DFT results

## TiNbFe4 [F-43m]
DFT (PBE) results
density of states within about 0.2 eV of the Fermi energy: 1.309 states/eV per atom
spin polarisation near the Fermi level: -22.30 %
maximum local spin moment: 1.606 μ_B